diamond-cubic Ge, interstitial vanadium, measured lattice parameter, q = +1, total spin 2, roughly tetrahedral (Td); DD-PBE0 on HSE06 geometries (remark: a mean over unlike nuclei or directions); net unpaired spin on all germanium atoms combined 1.14 electrons; net unpaired spin on all vanadium atoms combined 2.86 electrons